DFT results

formula & symmetry & case & method & remark & result \\
\hline
ferroelectric TaLiO3 & - & N at an interstitial site, at the chemical-potential limit giving the lowest formation energy, Δμ(N) = -1.03 eV (elemental reference) & r2SCAN with HSE06 band edges & a lower state may be missing; not checked against measurements & formation energy with Fermi level at valence band top (charge +3) -1.69 eV; formation energy with Fermi level at valence band top (charge +2) 0.47 eV; formation energy with Fermi level at valence band top (charge +1) 3.11 eV; formation energy with Fermi level at valence band top (charge 0) 5.45 eV; formation energy with Fermi level at valence band top (charge -1) 8.75 eV; formation energy with Fermi level at valence band top (charge -2) 13.11 eV \\
tetragonal P42/nmc Hf0.5Zr0.5O2 with Lu substituting 12.5% of the cation sites and charge-compensating vacancies on 3.12% of the O sites & - & σ = 0, single SQS configuration, Hf14Zr14Lu4O62 & HSE & not checked against measurements & shortest edge of the pseudocubic cell 5.103 Å; middle edge of the pseudocubic cell 5.118 Å; longest edge of the pseudocubic cell 5.128 Å \\
amorphous SiO2 with a surface OH density of 4.1 nm⁻² & - & band of the antisymmetric C-H stretch of CH3 bonded to N (the higher in wavenumber of 2 such; one mode per cell) at the reacting site before the step O-H* + O-SiMe2(NMe2)* → (O)2SiMe2* + HNMe2 (earlier: SiMe2(NMe2)2 binds at O-H and loses NMe2 as HNMe2), cell covering 1.5 square nanometres & rev-vdW-DF2 & such values missed their lab check in r2SCAN+rVV10; one small patch, and a learned potential made the glass & harmonic wavenumber 3050 cm-1 \\
amorphous Si3N4 with surface densities of 4.3 NH2 and 4.3 NH per nm² & - & reaction [C2H3O2]* + HfCp(NMe2)3 → NMe2* + [C2H3O2]Hf(C5H5)(NMe2)2 (HfCp(NMe2)3 = (cyclopentadienyl)tris(dimethylamido)hafnium) at a full inhibitor layer of acetic acid (bound by AcOH + NH2* → C2H3O2* + NH3; 4.3 per nm²), supercell area 1.16 nm², p_gas = 10 Pa & transition-state theory on ωB97M-V//r2SCAN+rVV10 & not checked against measurements; a higher saddle may lie on the way; its edge-sharing tetrahedra may be unusually reactive; one patch of a glass that a learned potential made; the slab has a lower form; with estimated vibrations & log10 of the rate constant of the reaction from the adsorbed state in s⁻¹ (250 °C) -18.1 \\
gas-phase dissociative ionization e⁻ + BH(NEtMe) → B(NEtMe)⁺ + H + 2 e⁻ & - & - & PBE0-D3(BJ)//ωB97X-D3(BJ) & not checked against measurements & thermochemical threshold energy at 0 K 10.85 eV \\
Pt2YSi & Pnma, orthorhombic & crystal structure from r²SCAN, lattice constants ordered c < b < a & r²SCAN & - & product ρλ of resistivity and mean free path (constant mean free path, along a) 35.1 ×10⁻¹⁶ Ω m²; product ρλ of resistivity and mean free path (constant mean free path, along b) 20.3 ×10⁻¹⁶ Ω m²; product ρλ of resistivity and mean free path (constant mean free path, along c) 21.2 ×10⁻¹⁶ Ω m²; product ρλ of resistivity and mean free path (constant mean free path, from the conductivity's mean over directions) 24.0 ×10⁻¹⁶ Ω m² \\
the reaction C2H2* → CHC* + H* on W(110) & - & - & RPBE//rev-vdW-DF2 & not checked against measurements & reaction energy (each species adsorbed separately) 0.02 eV \\
amorphous phase of In-Ga-Zn-O with 2:1:1 cation stoichiometry & - & H atom (of a hydroxyl; nearest O at 0.996 and 1.68 Å; its O has Zn at 2.02 Å (which has 4 O), Zn at 2.09 Å (5 O), In at 2.17 Å (6 O)) at interstitial H (charge +1; as a hydroxyl; nearest metals Zn at 2.4 Å, In at 2.6 Å, Zn at 2.6 Å, Ga at 2.7 Å and In at 2.8 Å) & LAK on r2SCAN geometries & such values missed their lab check, which had only other elements; a learned potential made the glass; includes a lasting rearrangement of the glass & quadrupole coupling C_Q of ²H 0.197 MHz; field-gradient asymmetry η 0.04 \\
amorphous phase of AlN & - & one N2 molecule, at the minimum-energy site of one simulation cell, centre 2.19 Å from the closest atom of the guest-free glass, closest contact N···N = 2.27 Å & PBE0-D3(BJ) on r2SCAN+rVV10 geometries & not checked against measurements; a learned potential made the glass; for the intact gas, which may also react with the glass; the gas is partly an ion, which semilocal DFT favours & solution energy (from the free gas, negative if bound) 3.01 eV \\
hydroxylated m-HfO2(-111) slab with 2.3 singly coordinated and 2.3 bridge-bonded OH groups per nm² of surface & - & Hf atom (in Br2Hf; bonded to 2 Br, and to 3 O of the surface) of the adsorbed product of the step O-H* + O-HfBr3* → (O)2HfBr2* + HBr (earlier: HfBr4 binds at O-H and loses Br as HBr), at a coverage of 0.76/nm² & PBEsol ΔSCF on r2SCAN+rVV10 geometries & its lab check passed, but had no case like this; the product may have lower forms; less sure for a transition metal in a compound & core-level Hf 4f7/2 binding-energy shift (relative to the substrate's own line) -0.08 eV \\
substitutional Ni on the Sc site at the Σ5 (210)[001] symmetric tilt grain boundary in L1₂-ordered Al3Sc & - & A = 1.12 nm² per solute & r²SCAN & not checked against measurements & Rice-Wang change in the work of separation per solute atom (negative if embrittling) (solute at its most stable site on either fracture surface) 0.08 eV; change in the work of separation per area (solute at its most stable site on either fracture surface) 0.01 J/m²; free-surface segregation energy from a substitutional site in bulk Al3Sc (negative if bound) (solute at its most stable site on either fracture surface) -1.13 eV \\
amorphous In-Zn oxide (In:Zn = 1:5) & - & O atom (of those within 4 Å) whose 1s level changes most at an O vacancy (charge 0) & LAK ΔSCF on r2SCAN geometries & not checked against measurements; a learned potential made the glass; some sites may ionize in a larger cell & core-level O 1s binding-energy shift (relative to its element's mean in the defect-free film, mean over 8 sites) 0.09 eV; core-level O 1s binding-energy shift (relative to its element's mean in the defect-free film, lowest of 8 sites) -0.56 eV; core-level O 1s binding-energy shift (relative to its element's mean in the defect-free film, highest of 8 sites) 0.51 eV; scatter (1σ) of the core-level O 1s binding-energy shift (over 8 sites) 0.31 eV; core-level O 1s binding-energy shift (relative to its element's mean in the defect-free film, mean over the 3 sites where it's bonded to 1 In and 3 Zn) 0.32 eV; core-level O 1s binding-energy shift (relative to its element's mean in the defect-free film, mean over the 3 sites where it's bonded to 4 Zn) 0.06 eV \\
α-GaN & - & Fe atom occupying a Ga lattice site, charge -1, spin 2, about Cs symmetry, nucleus: Fe with 4 N at 2.03 to 2.06 Å, part of the defect and with the most spin & HSE & transition-metal guests' couplings missed their lab check; the orbital term is left out, and may be large & principal ⁵⁷Fe hyperfine value (smallest in size) -2.84 MHz; principal ⁵⁷Fe hyperfine value (middle in size) -20.1 MHz; principal ⁵⁷Fe hyperfine value (largest in size) -20.1 MHz; core-polarization part of the isotropic ⁵⁷Fe hyperfine coupling -29.5 MHz \\
amorphous oxide of Ga and Zn in the atomic ratio 1:2 & - & Zn atom (neighbours O at 1.96, 1.97, 1.98 and 1.99 Å; nearest metal Ga at 3.14 Å; 5.21 Å from the defect) at interstitial H (charge 0; as a hydroxyl; nearest metals Ga at 2.4 Å, Zn at 2.5 Å, Ga at 2.6 Å, Zn at 2.7 Å and Zn at 2.8 Å) & HSE06 on r2SCAN geometries & not checked against measurements; a learned potential made the glass; the isotropic part lacks core polarization; this form is never the stable one in HSE06 & isotropic ⁶⁷Zn hyperfine coupling 15.5 MHz; principal ⁶⁷Zn hyperfine value (smallest in size) 14.3 MHz; principal ⁶⁷Zn hyperfine value (middle in size) 14.8 MHz; principal ⁶⁷Zn hyperfine value (largest in size) 17.3 MHz \\
intact Ga–O bond near the amorphous Al2O3/amorphous InGaZnO4 interface & - & 2.3 Å into the amorphous InGaZnO4 from interface 1, total charge 0, reaction: among the atoms of Ga-O + H2, a step that breaks Ga-O, In-O, In-O, In-O, Zn-O, Zn-O, Zn-O, O-Al and H-H and forms In-O, In-O, Zn-O, Zn-H, Zn-O, O-H and O-Al & HSE & one path at one site in one model; may include a change elsewhere in the stack; not checked against measurements & energy of the initial state relative to the neutral site alone and H2 in the gas 0.58 eV; energy of the final state relative to the neutral site alone and H2 in the gas 1.10 eV \\
an isolated pair of neutral Mg and Os atoms & - & lowest electronic state found, spin-unrestricted & scalar-relativistic r2SCAN & - & net number of unpaired spins (0.25 Å apart) 0.00; net number of unpaired spins (0.3 Å apart) 0.00; net number of unpaired spins (0.35 Å apart) 0.00; net number of unpaired spins (0.4 Å apart) 0.00; net number of unpaired spins (0.45 Å apart) 0.00; net number of unpaired spins (0.5 Å apart) 0.00 \\
Pca2₁ Hf0.5Zr0.5O2 with 12.5% Gd on cation sites, compensated by vacancies on 3.12% of O sites & - & σ = 0, single SQS configuration, Hf14Zr14Gd4O62 & GGA-PBEsol & not checked against measurements & mean optical permittivity 5.17 \\
the aqueous cleavage of the Si-O bond of Si(OH)3-OSiH3 (a cluster model of SiO2) by HCl & - & 3 further explicit waters, etchant at 1 mol/L, its parts already together, associative path & DLPNO-CCSD(T)/CBS//B3LYP-D4 plus ωB97M-V/SMD solvation & this method missed its lab check; a structure keeps a stray imaginary mode & Gibbs energy of the intermediate relative to the separated reactants (adduct, 25 °C) 79.9 kJ/mol \\
clean Ge(001)-2×1 & - & band of the rock of SiH2 bonded to Ge and Si (mixed with the rock of SiH3 bonded to Si; one mode per cell) at the reacting site after the step Si2H6(g) → Si2H5* + H* (at neighbouring atoms of two dimers in one row (bare Ge and bare Ge)), 2.6 nm² cell & r2SCAN+rVV10 & the product may have lower forms & harmonic wavenumber 348 cm-1; harmonic wavenumber with D in place of H 253 cm-1 \\
Cu2O(100) with 5.6 bridging OH per nm² (a model of copper's native oxide) & - & reaction Ru(EtCp)2 → C14H17Ru* + H* (by C-H scission, and then H2O leaves to the gas; Ru(EtCp)2 = bis(ethylcyclopentadienyl)ruthenium) at a full inhibitor layer of acetylacetone (enol) (bound by Hacac + OH* → C5H7O2* + H2O; 2.8 per nm²), less one molecule per cell,, 1.43 nm² cell, gas at 10 Pa & transition-state theory on HSE06-D3(BJ)//r2SCAN+rVV10 & not checked against measurements; with estimated vibrations & Arrhenius activation energy of the reaction from the adsorbed state (250 °C) 1.48 eV; log10 of the rate constant of the reaction from the adsorbed state in s⁻¹ (250 °C) -0.8; log10 of the reverse rate constant in s⁻¹ (250 °C) 4.7; log10 of the reaction probability per collision (250 °C) -10.1 \\
a free-standing (111) film of 5 cation layers cut from cubic P-43m ZrO2 & - & bare, held to its symmetry & one-shot HSE06 on r2SCAN+rVV10 orbitals and geometries & this method missed its lab check; keeps its phase only while its symmetry is held; the k-mesh can miss a band edge & ionisation energy (from the bulk band edge, face with the higher vacuum level) 8.38 eV; ionisation energy (from the bulk band edge, face with the lower vacuum level) 8.30 eV \\
bare (100) face of copper & - & butanethiol adsorbed, cell footprint 1.01 nm² & transition-state theory on rev-vdW-DF2//r2SCAN+rVV10 & this method missed its lab check on desorption & Arrhenius activation energy of molecular desorption (250 °C) 0.92 eV; log10 of the rate constant of molecular desorption in s⁻¹ (150 °C) 6.3; log10 of the rate constant of molecular desorption in s⁻¹ (250 °C) 8.4; log10 of the rate constant of molecular desorption in s⁻¹ (350 °C) 9.8; log10 of the rate constant of molecular desorption in s⁻¹ (450 °C) 10.8 \\
c-Si & - & pair made of substitutional Zn and substitutional Zn, charge +1, spin 1/2, about C2h symmetry, nucleus: Si with 4 Si at 2.34 to 2.36 Å, 2.34 Å from the atom with the most spin, mean of 4 alike & PBEsol on HSE06 geometries & probably depends on the cell's size; sensitive to the k-mesh & net spin on the atom (in its Voronoi cell) 0.012 electrons \\
aqueous conversion of [Cd(C4H4O6)(H2O)5] (capped trigonal prismatic, singlet, ligand bound by 1 alcohol OH and 1 carboxyl O, protonated at alcohol O and coordinated alcohol O) to [Cd(C4H4O6)(H2O)4] (capped octahedral, singlet, ligand bound by 2 alcohol OH and 1 carboxyl O, protonated at coordinated alcohol O ×2) & - & balanced by liquid water; ligand, in any protonation state: L-tartrate & ωB97M-V/SMD//B3LYP-D4 with no outer waters & not checked against measurements & standard Gibbs energy change at 25 °C -6.0 kJ/mol \\
F-43m GaAs containing 8.1×10²⁰ cm⁻³ of C_Ga defects (3.7% of Ga sites) & - & periodic neutral impurities, r2SCAN lattice of the undoped host, spin-orbit coupling neglected & HSE06 on r2SCAN geometries & not checked against measurements; its carriers are neither clearly free nor bound & computed mean energy of the impurity band in the gap (above the valence band edge) 1.05 eV; computed bottom of the impurity band in the gap (above the valence band edge) 0.15 eV; computed top of the impurity band in the gap (above the valence band edge) 1.53 eV; filling of the impurity band in the gap 50 %; share on C of the impurity band in the gap 18 %; share on C's neighbors of the impurity band in the gap 32 % \\
the gas-phase dissociative ionization e⁻ + RuCl2(CO) → RuCl2 + CO⁺ + 2 e⁻ & - & - & B2GP-PLYP-D3(BJ)//ωB97X-D3(BJ) & not checked against measurements & thermochemical threshold energy at 0 K 15.41 eV \\
InGaZnO4 (amorphous) & - & Ga atom (bonded to 4 O; 3.52 Å from the defect) at an O vacancy holding one H (charge -1; as H on metal; the missing O was bonded to 3 In and 1 Zn; nearest metals Zn at 1.6 Å, In at 1.9 Å, In at 2.4 Å, In at 2.4 Å and Ga at 3.5 Å) & r²SCAN & not checked against measurements; a learned potential made the glass; metals trap two of the electrons, and in HSE06 such forms are almost never as stable as charge +1; without the cell's charged background, about 0.2 eV higher per unit of positive charge; with the core hole its sign may differ & initial-state Ga 1s binding-energy shift (relative to its element's mean in the defect-free film) -0.45 eV; initial-state Ga 1s binding-energy shift (relative to the same atom without the defect) -0.03 eV \\
pristine TiN(100) & - & surface N atom (bonded to 5 Ti, and to Ta of the adsorbate; 0.2 Å above the adsorbate-free surface's top heavy atom) beside intact adsorbed Ta(NMe2)5, at a coverage of 0.86/nm² & r2SCAN on r2SCAN+rVV10 geometries & - & Bader charge of N (ground state) -1.91 e; Bader charge of N (with the core hole, counting its charge) -1.58 e \\
first intermediate in the aqueous cleavage of the Si-O bond of Si(OH)3-OH by HF & - & 3 further explicit waters, etchant at 1 mol/L, associative path; at this point: adduct & ωB97M-V/SMD//B3LYP-D4 & - & Si-O Wiberg bond order (bond to the leaving group) 0.51; intrinsic atomic orbital charge on the central Si 1.92 e; intrinsic atomic orbital charge on the leaving O -0.84 e; Si-F Wiberg bond order (new bond) 0.48 \\
adsorbed Si(CH3)2(N(CH3)2) on Mo(110) & - & - & rev-vdW-DF2 & this method missed its lab check & formation energy (against CH4(g), NH3(g), SiH4(g) and H2(g)) -0.09 eV \\
amorphous Al2O3 surface with F at an areal density of 7.2 atoms/nm² & - & surface O atom (bonded to 3 Al; 3.7 Å below the adsorbate-free surface's top heavy atom) beside intact adsorbed AlEt3, at a coverage of 0.90/nm² & r2SCAN ΔSCF on r2SCAN+rVV10 geometries & its lab check passed, but had no case like this; one small patch, and a learned potential made the glass; the surface is metastable, as it has a lower form; partly dissociated, with a bond stretched by over 18%; a bond of the surface opens & core-level O 1s binding energy (from the vacuum level of the adsorbate-free surface, calibrated to one measured line) 537.45 eV; core-level O 1s binding-energy shift (relative to the substrate's own line) -0.27 eV; initial-state part of the O 1s shift (relative to the substrate's own line) -0.37 eV; final-state (screening) part of the O 1s shift (relative to the substrate's own line) 0.10 eV \\
SnO2 (P42/mnm) with Nb on 4.17% of the Sn sites (1.1×10²¹ cm⁻³) & - & periodic array of neutral dopants, at the undoped r2SCAN lattice, no spin-orbit coupling & LAK on r2SCAN geometries & not checked against measurements; dopant states pin the Fermi level, so the carrier count is an estimate & share of the conduction band edge on Nb 2.0 %; spin splitting of the conduction band edge (minority minus majority) 0.018 eV \\